Computed values

compound & case & theory & remark & result \\
\hline
reaction of AlH(CH3)(NH2) with NH3 to form AlH(NH2)2 and CH4 in the gas phase & - & transition-state theory with Eckart tunneling on PW6B95-D3(BJ)//ωB97X-D3(BJ) & the same calculation in ωB97M-V missed its lab check on rates & log10 of the high-pressure-limit rate constant (cm³ molecule⁻¹ s⁻¹) at 100 °C -18.4; log10 of the high-pressure-limit rate constant (cm³ molecule⁻¹ s⁻¹) at 200 °C -17.3; log10 of the high-pressure-limit rate constant (cm³ molecule⁻¹ s⁻¹) at 300 °C -16.6; log10 of the high-pressure-limit rate constant (cm³ molecule⁻¹ s⁻¹) at 400 °C -16.0 \\
the gas-phase oxidative addition TaHCp2 + H2O → TaH2Cp2(OH) & - & transition-state theory with Eckart tunneling on PW6B95-D3(BJ)//ωB97X-D3(BJ) & the same calculation in ωB97M-V missed its lab check on rates; needs a change of spin, so may be far slower; may be far slower at low pressure; a path in another spin may be far faster; strong spin-orbit coupling is left out & base-10 logarithm of the bimolecular rate constant in cm³ molecule⁻¹ s⁻¹ for the singlet path at 100 °C in the high-pressure limit -14.5; base-10 logarithm of the bimolecular rate constant in cm³ molecule⁻¹ s⁻¹ for the singlet path at 200 °C in the high-pressure limit -14.4; base-10 logarithm of the bimolecular rate constant in cm³ molecule⁻¹ s⁻¹ for the singlet path at 300 °C in the high-pressure limit -14.3; base-10 logarithm of the bimolecular rate constant in cm³ molecule⁻¹ s⁻¹ for the singlet path at 400 °C in the high-pressure limit -14.2 \\
gas-phase formation of ZrHF3 and SiF(CH3)3 from ZrF4 and SiH(CH3)3 via ligand exchange & - & transition-state theory with Eckart tunneling on ωB97M-V//ωB97X-D3(BJ) & not checked against measurements & log10 of the high-pressure-limit rate constant (cm³ molecule⁻¹ s⁻¹) at 100 °C -25.6; log10 of the high-pressure-limit rate constant (cm³ molecule⁻¹ s⁻¹) at 200 °C -23.2; log10 of the high-pressure-limit rate constant (cm³ molecule⁻¹ s⁻¹) at 300 °C -21.7; log10 of the high-pressure-limit rate constant (cm³ molecule⁻¹ s⁻¹) at 400 °C -20.5 \\
reaction of Al(CH3)2Cl with HBr to form Al(CH3)2Br and HCl in the gas phase & - & transition-state theory with Eckart tunneling on r2SCAN-D4//ωB97X-D3(BJ) & the same calculation in ωB97M-V missed its lab check on rates; overstated, as the saddle lies below the reactants & log10 of the high-pressure-limit rate constant (cm³ molecule⁻¹ s⁻¹) at 100 °C -10.2; log10 of the high-pressure-limit rate constant (cm³ molecule⁻¹ s⁻¹) at 200 °C -10.7; log10 of the high-pressure-limit rate constant (cm³ molecule⁻¹ s⁻¹) at 300 °C -11.1; log10 of the high-pressure-limit rate constant (cm³ molecule⁻¹ s⁻¹) at 400 °C -11.3 \\
gas-phase protolysis TaH3Cp2 + HBr → TaH2Cp2Br + H2 & - & transition-state theory with Eckart tunneling on PW6B95-D3(BJ)//ωB97X-D3(BJ) & the same calculation in ωB97M-V missed its lab check on rates & log10 of the high-pressure-limit rate constant (cm³ molecule⁻¹ s⁻¹) at 100 °C -18.5; log10 of the high-pressure-limit rate constant (cm³ molecule⁻¹ s⁻¹) at 200 °C -17.1; log10 of the high-pressure-limit rate constant (cm³ molecule⁻¹ s⁻¹) at 300 °C -16.3; log10 of the high-pressure-limit rate constant (cm³ molecule⁻¹ s⁻¹) at 400 °C -15.6 \\
the gas-phase ligand exchange ReCl5 + SiH2Cl2 → ReHCl4 + SiHCl3 & - & transition-state theory with Eckart tunneling on r2SCAN-D4//ωB97X-D3(BJ) & not checked against measurements; strong spin-orbit coupling is left out & log10 of the high-pressure-limit rate constant (cm³ molecule⁻¹ s⁻¹) at 100 °C -23.0; log10 of the high-pressure-limit rate constant (cm³ molecule⁻¹ s⁻¹) at 200 °C -21.3; log10 of the high-pressure-limit rate constant (cm³ molecule⁻¹ s⁻¹) at 300 °C -20.2; log10 of the high-pressure-limit rate constant (cm³ molecule⁻¹ s⁻¹) at 400 °C -19.4 \\
gas-phase silylation Ir(cod)Cp + SiH4 → Ir(SiH3)(cod) + CpH & cod: 1,5-cyclooctadiene & transition-state theory with Eckart tunneling on PBE0-D3(BJ)//ωB97X-D3(BJ) & not checked against measurements; in ωB97M-V at 300 °C it's limited by the products' separation, so only an upper bound; a lower saddle may exist & log10 of the high-pressure-limit rate constant (cm³ molecule⁻¹ s⁻¹) at 100 °C -33.7; log10 of the high-pressure-limit rate constant (cm³ molecule⁻¹ s⁻¹) at 200 °C -27.9; log10 of the high-pressure-limit rate constant (cm³ molecule⁻¹ s⁻¹) at 300 °C -24.3; log10 of the high-pressure-limit rate constant (cm³ molecule⁻¹ s⁻¹) at 400 °C -22.3 \\
insertion SiCl(CH3)3(g) + GeH2(g) → CH3Si(CH3)2GeH2Cl(g) & - & transition-state theory with Eckart tunneling on CCSD(T)//ωB97X-D3(BJ) & the same calculation in ωB97M-V missed its lab check on rates; may be far slower at low pressure; its basis overbinds saddles with such heavy atoms, so the barrier is probably too low & log10 of the high-pressure-limit rate constant (cm³ molecule⁻¹ s⁻¹) at 100 °C -17.5; log10 of the high-pressure-limit rate constant (cm³ molecule⁻¹ s⁻¹) at 200 °C -16.8; log10 of the high-pressure-limit rate constant (cm³ molecule⁻¹ s⁻¹) at 300 °C -16.4; log10 of the high-pressure-limit rate constant (cm³ molecule⁻¹ s⁻¹) at 400 °C -16.0 \\
gas-phase protolysis SiH(N(CH3)2)3 + CH3SH → Si(N(CH3)2)3(SCH3) + H2 & - & transition-state theory with Eckart tunneling on r2SCAN-D4//ωB97X-D3(BJ) & the same calculation in ωB97M-V missed its lab check on rates & log10 of the high-pressure-limit rate constant (cm³ molecule⁻¹ s⁻¹) at 100 °C -36.9; log10 of the high-pressure-limit rate constant (cm³ molecule⁻¹ s⁻¹) at 200 °C -32.3; log10 of the high-pressure-limit rate constant (cm³ molecule⁻¹ s⁻¹) at 300 °C -29.3; log10 of the high-pressure-limit rate constant (cm³ molecule⁻¹ s⁻¹) at 400 °C -27.1 \\
reaction of Si(OCH3)(OH)3 with H2O to form Si(OH)4 and CH3OH in the gas phase & - & transition-state theory with Eckart tunneling on r2SCAN-D4//ωB97X-D3(BJ) & the same calculation in ωB97M-V missed its lab check on rates & log10 of the high-pressure-limit rate constant (cm³ molecule⁻¹ s⁻¹) at 100 °C -24.3; log10 of the high-pressure-limit rate constant (cm³ molecule⁻¹ s⁻¹) at 200 °C -22.3; log10 of the high-pressure-limit rate constant (cm³ molecule⁻¹ s⁻¹) at 300 °C -21.0; log10 of the high-pressure-limit rate constant (cm³ molecule⁻¹ s⁻¹) at 400 °C -20.0 \\
the gas-phase protolysis Sn(CH3)4 + HI → Sn(CH3)3I + CH4 & - & transition-state theory with Eckart tunneling on CCSD(T)//ωB97X-D3(BJ) & the same calculation in ωB97M-V missed its lab check on rates; its basis overbinds saddles with such heavy atoms, so the barrier is probably too low & log10 of the high-pressure-limit rate constant (cm³ molecule⁻¹ s⁻¹) at 100 °C -24.4; log10 of the high-pressure-limit rate constant (cm³ molecule⁻¹ s⁻¹) at 200 °C -22.0; log10 of the high-pressure-limit rate constant (cm³ molecule⁻¹ s⁻¹) at 300 °C -20.4; log10 of the high-pressure-limit rate constant (cm³ molecule⁻¹ s⁻¹) at 400 °C -19.2 \\
gas-phase oxidative addition NbHCp2 + H2O → NbH2Cp2(OH) & - & transition-state theory with Eckart tunneling on ωB97M-V//ωB97X-D3(BJ) & this method missed its lab check on rates; needs a change of spin, so may be far slower; may be far slower at low pressure & base-10 logarithm of the bimolecular rate constant in cm³ molecule⁻¹ s⁻¹ for the singlet path at 100 °C in the high-pressure limit -19.4; base-10 logarithm of the bimolecular rate constant in cm³ molecule⁻¹ s⁻¹ for the singlet path at 200 °C in the high-pressure limit -18.4; base-10 logarithm of the bimolecular rate constant in cm³ molecule⁻¹ s⁻¹ for the singlet path at 300 °C in the high-pressure limit -17.6; base-10 logarithm of the bimolecular rate constant in cm³ molecule⁻¹ s⁻¹ for the singlet path at 400 °C in the high-pressure limit -17.0 \\
gas-phase protolytic release of EtCpH from (EtCp)Rh(CO)2 by PH3, leaving Rh(PH2)(CO)2 & EtCpH: 1-ethylcyclopentadiene & transition-state theory with Eckart tunneling on r2SCAN-D4//ωB97X-D3(BJ) & the same calculation in ωB97M-V missed its lab check on rates & log10 of the high-pressure-limit rate constant (cm³ molecule⁻¹ s⁻¹) at 100 °C -26.4; log10 of the high-pressure-limit rate constant (cm³ molecule⁻¹ s⁻¹) at 200 °C -22.4; log10 of the high-pressure-limit rate constant (cm³ molecule⁻¹ s⁻¹) at 300 °C -20.4; log10 of the high-pressure-limit rate constant (cm³ molecule⁻¹ s⁻¹) at 400 °C -19.3 \\
gas-phase silylation YCp3 + SiH4 → Y(SiH3)Cp2 + CpH & - & transition-state theory with Eckart tunneling on PW6B95-D3(BJ)//ωB97X-D3(BJ) & not checked against measurements & log10 of the high-pressure-limit rate constant (cm³ molecule⁻¹ s⁻¹) at 100 °C -29.7; log10 of the high-pressure-limit rate constant (cm³ molecule⁻¹ s⁻¹) at 200 °C -25.8; log10 of the high-pressure-limit rate constant (cm³ molecule⁻¹ s⁻¹) at 300 °C -23.4; log10 of the high-pressure-limit rate constant (cm³ molecule⁻¹ s⁻¹) at 400 °C -21.8 \\
gas-phase protolysis WH2Cp2 + CH3SH → WH(CH3S)Cp2 + H2 & - & transition-state theory with Eckart tunneling on r2SCAN-D4//ωB97X-D3(BJ) & the same calculation in ωB97M-V missed its lab check on rates & log10 of the high-pressure-limit rate constant (cm³ molecule⁻¹ s⁻¹) at 100 °C -40.9; log10 of the high-pressure-limit rate constant (cm³ molecule⁻¹ s⁻¹) at 200 °C -35.2; log10 of the high-pressure-limit rate constant (cm³ molecule⁻¹ s⁻¹) at 300 °C -31.5; log10 of the high-pressure-limit rate constant (cm³ molecule⁻¹ s⁻¹) at 400 °C -28.8 \\
gas-phase abstraction reaction between Ir(Me-amd)(CO)2 and oxygen atoms producing Ir(CH3NC(CH3)NCH2)(CO)2 plus OH & Me-amd: N,N'-dimethylacetamidinate & transition-state theory with Eckart tunneling on PW6B95-D3(BJ)//ωB97X-D3(BJ) & not checked against measurements; in ωB97M-V at 300 °C it's limited by collisions, so only an upper bound; overstated, as the saddle lies below the reactants; the pair may be trapped as a complex & log10 of the high-pressure-limit rate constant (cm³ molecule⁻¹ s⁻¹) at 100 °C -9.2; log10 of the high-pressure-limit rate constant (cm³ molecule⁻¹ s⁻¹) at 200 °C -9.2; log10 of the high-pressure-limit rate constant (cm³ molecule⁻¹ s⁻¹) at 300 °C -9.2; log10 of the high-pressure-limit rate constant (cm³ molecule⁻¹ s⁻¹) at 400 °C -9.4 \\
gas-phase ligand transfer Ru(CH2CHCH2)2(1,5-cod) + SiH2Cl2 → Ru(CH2CHCH2)(1,5-cod)Cl + SiH2ClCH2CHCH2 & cod: 1,5-cyclooctadiene & transition-state theory with Eckart tunneling on r2SCAN-D4//ωB97X-D3(BJ) & not checked against measurements; part of the path wasn't followed, so the barrier may be higher & log10 of the high-pressure-limit rate constant (cm³ molecule⁻¹ s⁻¹) at 100 °C -33.8; log10 of the high-pressure-limit rate constant (cm³ molecule⁻¹ s⁻¹) at 200 °C -29.8; log10 of the high-pressure-limit rate constant (cm³ molecule⁻¹ s⁻¹) at 300 °C -27.2; log10 of the high-pressure-limit rate constant (cm³ molecule⁻¹ s⁻¹) at 400 °C -25.4 \\
reaction of Hf(CH3O)3(NH2) with NH3 to form Hf(CH3O)2(NH2)2 and CH3OH in the gas phase & - & transition-state theory with Eckart tunneling on ωB97M-V//ωB97X-D3(BJ) & this method missed its lab check on rates & log10 of the high-pressure-limit rate constant (cm³ molecule⁻¹ s⁻¹) at 100 °C -18.9; log10 of the high-pressure-limit rate constant (cm³ molecule⁻¹ s⁻¹) at 200 °C -17.6; log10 of the high-pressure-limit rate constant (cm³ molecule⁻¹ s⁻¹) at 300 °C -16.9; log10 of the high-pressure-limit rate constant (cm³ molecule⁻¹ s⁻¹) at 400 °C -16.4 \\
the gas-phase protolysis Ti(NH2)Cl3 + NH3 → Ti(NH2)2Cl2 + HCl & - & transition-state theory with Eckart tunneling on CCSD(T)//ωB97X-D3(BJ) & the same calculation in ωB97M-V missed its lab check on rates; its basis overbinds saddles with such heavy atoms, so the barrier is probably too low & log10 of the high-pressure-limit rate constant (cm³ molecule⁻¹ s⁻¹) at 100 °C -23.3; log10 of the high-pressure-limit rate constant (cm³ molecule⁻¹ s⁻¹) at 200 °C -21.4; log10 of the high-pressure-limit rate constant (cm³ molecule⁻¹ s⁻¹) at 300 °C -20.1; log10 of the high-pressure-limit rate constant (cm³ molecule⁻¹ s⁻¹) at 400 °C -19.1 \\
reaction of SiHI2NH2 with NH3 to form SiI2(NH2)2 and H2 in the gas phase & - & transition-state theory with Eckart tunneling on PBE0-D3(BJ)//ωB97X-D3(BJ) & the same calculation in ωB97M-V missed its lab check on rates & log10 of the high-pressure-limit rate constant (cm³ molecule⁻¹ s⁻¹) at 100 °C -29.6; log10 of the high-pressure-limit rate constant (cm³ molecule⁻¹ s⁻¹) at 200 °C -26.5; log10 of the high-pressure-limit rate constant (cm³ molecule⁻¹ s⁻¹) at 300 °C -24.4; log10 of the high-pressure-limit rate constant (cm³ molecule⁻¹ s⁻¹) at 400 °C -22.9 \\
gas-phase ligand exchange MoO2(acac)2 + BH3 → MoH(O)2(acac) + BH2OC(CH3)(CHC(CH3)(O)) & acac: acetylacetonate & transition-state theory with Eckart tunneling on r2SCAN-D4//ωB97X-D3(BJ) (ωB97X-V for some structures) & not checked against measurements; overstated, as the saddle lies below the reactants & log10 of the high-pressure-limit rate constant (cm³ molecule⁻¹ s⁻¹) at 100 °C -14.6; log10 of the high-pressure-limit rate constant (cm³ molecule⁻¹ s⁻¹) at 200 °C -14.3; log10 of the high-pressure-limit rate constant (cm³ molecule⁻¹ s⁻¹) at 300 °C -14.1; log10 of the high-pressure-limit rate constant (cm³ molecule⁻¹ s⁻¹) at 400 °C -14.0 \\
gas-phase silylation Ni(dmap)2 + Si2H6 → Ni(SiH3)(dmap) + SiH3OCH(CH2N(CH3)2)(CH3) & dmap: 1-dimethylamino-2-propoxide & transition-state theory with Eckart tunneling on ωB97M-V//ωB97X-D3(BJ) & not checked against measurements; part of the path wasn't followed, so the barrier may be higher; needs a change of spin, so may be far slower; another path, which needs no crossing of spins, may set the rate & log10 k (k in cm³ molecule⁻¹ s⁻¹, 100 °C, triplet path, high-pressure limit) -18.2; log10 k (k in cm³ molecule⁻¹ s⁻¹, 200 °C, triplet path, high-pressure limit) -17.5; log10 k (k in cm³ molecule⁻¹ s⁻¹, 300 °C, triplet path, high-pressure limit) -17.0; log10 k (k in cm³ molecule⁻¹ s⁻¹, 400 °C, triplet path, high-pressure limit) -16.6 \\
the gas-phase oxidative addition Rh(Me-amd)(CO)2 + CH4 → RhH(Me-amd)(CH3)(CO)2 & Me-amd: N,N'-dimethylacetamidinate & transition-state theory with Eckart tunneling on r2SCAN-D4//ωB97X-D3(BJ) & the same calculation in ωB97M-V missed its lab check on rates; may be far slower at low pressure & log10 of the high-pressure-limit rate constant (cm³ molecule⁻¹ s⁻¹) at 100 °C -33.7; log10 of the high-pressure-limit rate constant (cm³ molecule⁻¹ s⁻¹) at 200 °C -29.3; log10 of the high-pressure-limit rate constant (cm³ molecule⁻¹ s⁻¹) at 300 °C -26.3; log10 of the high-pressure-limit rate constant (cm³ molecule⁻¹ s⁻¹) at 400 °C -24.2 \\
gas-phase reaction Al(CH3CH(CH3)O)(CH3)2 + SiF(OSiH3)3 → Al(CH3CH(CH3)O)(CH3)F + Si(CH3)(OSiH3)3 & second reactant: a molecular model of a fluoride; surface modeled: silica & transition-state theory with Eckart tunneling on PBE0-D3(BJ)//ωB97X-D3(BJ) & not checked against measurements; a lower saddle may exist & log10 of the high-pressure-limit rate constant (cm³ molecule⁻¹ s⁻¹) at 100 °C -25.1; log10 of the high-pressure-limit rate constant (cm³ molecule⁻¹ s⁻¹) at 200 °C -23.6; log10 of the high-pressure-limit rate constant (cm³ molecule⁻¹ s⁻¹) at 300 °C -22.6; log10 of the high-pressure-limit rate constant (cm³ molecule⁻¹ s⁻¹) at 400 °C -21.8 \\
reaction of SiHCl2NH2 with NH3 to form SiHCl(NH2)2 and HCl in the gas phase & - & transition-state theory with Eckart tunneling on CCSD(T)//ωB97X-D3(BJ) & the same calculation in ωB97M-V missed its lab check on rates & log10 of the high-pressure-limit rate constant (cm³ molecule⁻¹ s⁻¹) at 100 °C -18.0; log10 of the high-pressure-limit rate constant (cm³ molecule⁻¹ s⁻¹) at 200 °C -17.2; log10 of the high-pressure-limit rate constant (cm³ molecule⁻¹ s⁻¹) at 300 °C -16.6; log10 of the high-pressure-limit rate constant (cm³ molecule⁻¹ s⁻¹) at 400 °C -16.2 \\
gas-phase silylation MoH2Cp2 + Si2Cl6 → MoH(SiCl3)Cp2 + SiHCl3 & - & transition-state theory with Eckart tunneling on PBE0-D3(BJ)//ωB97X-D3(BJ) & not checked against measurements; part of the path wasn't followed, so the barrier may be higher & log10 of the high-pressure-limit rate constant (cm³ molecule⁻¹ s⁻¹) at 100 °C -25.4; log10 of the high-pressure-limit rate constant (cm³ molecule⁻¹ s⁻¹) at 200 °C -23.4; log10 of the high-pressure-limit rate constant (cm³ molecule⁻¹ s⁻¹) at 300 °C -22.1; log10 of the high-pressure-limit rate constant (cm³ molecule⁻¹ s⁻¹) at 400 °C -21.2 \\
insertion Ta(CH3)3Cl2(g) + GeH2(g) → Ta(GeH2CH3)(CH3)2Cl2(g) & - & transition-state theory with Eckart tunneling on PBE0-D3(BJ)//ωB97X-D3(BJ) & the same calculation in ωB97M-V missed its lab check on rates; part of the path wasn't followed, so the barrier may be higher; overstated, as the saddle lies below the reactants; may be far slower at low pressure & log10 of the high-pressure-limit rate constant (cm³ molecule⁻¹ s⁻¹) at 100 °C -12.2; log10 of the high-pressure-limit rate constant (cm³ molecule⁻¹ s⁻¹) at 200 °C -12.5; log10 of the high-pressure-limit rate constant (cm³ molecule⁻¹ s⁻¹) at 300 °C -12.7; log10 of the high-pressure-limit rate constant (cm³ molecule⁻¹ s⁻¹) at 400 °C -12.8 \\
protonolysis reaction HfF4 + CH3C(O)OH → Hf(CH3C(O)O)F3 + HF in the gas phase & - & transition-state theory with Eckart tunneling on CCSD(T)//ωB97X-D3(BJ) & the same calculation in ωB97M-V missed its lab check on rates; overstated, as the saddle lies below the reactants; its basis overbinds saddles with such heavy atoms, so the barrier is probably too low & log10 of the high-pressure-limit rate constant (cm³ molecule⁻¹ s⁻¹) at 100 °C -10.4; log10 of the high-pressure-limit rate constant (cm³ molecule⁻¹ s⁻¹) at 200 °C -11.2; log10 of the high-pressure-limit rate constant (cm³ molecule⁻¹ s⁻¹) at 300 °C -11.7; log10 of the high-pressure-limit rate constant (cm³ molecule⁻¹ s⁻¹) at 400 °C -12.1 \\
reaction of Ta(CH3)3Cl2 with PH3 to form Ta(CH3)3(PH2)Cl and HCl in the gas phase & - & transition-state theory with Eckart tunneling on r2SCAN-D4//ωB97X-D3(BJ) & the same calculation in ωB97M-V missed its lab check on rates & log10 of the high-pressure-limit rate constant (cm³ molecule⁻¹ s⁻¹) at 100 °C -32.7; log10 of the high-pressure-limit rate constant (cm³ molecule⁻¹ s⁻¹) at 200 °C -28.6; log10 of the high-pressure-limit rate constant (cm³ molecule⁻¹ s⁻¹) at 300 °C -25.9; log10 of the high-pressure-limit rate constant (cm³ molecule⁻¹ s⁻¹) at 400 °C -23.9 \\
gas-phase HF activation by Ru(CO)3 through oxidative addition to yield RuHF(CO)3 & - & transition-state theory with Eckart tunneling on CCSD(T)//ωB97X-D3(BJ) & the same calculation in ωB97M-V missed its lab check on rates; overstated, as the saddle lies below the reactants; may be far slower at low pressure; its basis overbinds saddles with such heavy atoms, so the barrier is probably too low & log10 of the high-pressure-limit rate constant (cm³ molecule⁻¹ s⁻¹) at 100 °C -12.6; log10 of the high-pressure-limit rate constant (cm³ molecule⁻¹ s⁻¹) at 200 °C -12.7; log10 of the high-pressure-limit rate constant (cm³ molecule⁻¹ s⁻¹) at 300 °C -12.7; log10 of the high-pressure-limit rate constant (cm³ molecule⁻¹ s⁻¹) at 400 °C -12.8 \\
reaction of TaBr5 with H2O2 to form Ta(OOH)Br4 and HBr in the gas phase & - & transition-state theory with Eckart tunneling on PW6B95-D3(BJ)//ωB97X-D3(BJ) & the same calculation in ωB97M-V missed its lab check on rates & log10 of the high-pressure-limit rate constant (cm³ molecule⁻¹ s⁻¹) at 100 °C -16.7; log10 of the high-pressure-limit rate constant (cm³ molecule⁻¹ s⁻¹) at 200 °C -16.2; log10 of the high-pressure-limit rate constant (cm³ molecule⁻¹ s⁻¹) at 300 °C -15.8; log10 of the high-pressure-limit rate constant (cm³ molecule⁻¹ s⁻¹) at 400 °C -15.5 \\
the gas-phase silylation CuI + SiHCl3 → Cu(SiCl3) + HI & - & transition-state theory with Eckart tunneling on ωB97M-V//ωB97X-D3(BJ) & not checked against measurements & log10 of the high-pressure-limit rate constant (cm³ molecule⁻¹ s⁻¹) at 100 °C -25.7; log10 of the high-pressure-limit rate constant (cm³ molecule⁻¹ s⁻¹) at 200 °C -23.1; log10 of the high-pressure-limit rate constant (cm³ molecule⁻¹ s⁻¹) at 300 °C -21.3; log10 of the high-pressure-limit rate constant (cm³ molecule⁻¹ s⁻¹) at 400 °C -20.1 \\